r²SCAN run on Zn2CdSeTe2 (space group No. 156) finished: volume = 28.7 Å³ per atom
PBEsol run on InAu4La (space group No. 216) finished: volume = 20.6 Å³ per atom